Crystal & Symmetry & Theory & net magnetic moment μ [Bohr magnetons per atom] \\
\hline
B₆Co₂Gd₃ & P6₃/m, #176 & PBE+U & 2.02 \\
Cl₆CuK₃Na & R3̄m, #166 & r²SCAN & 0.09 \\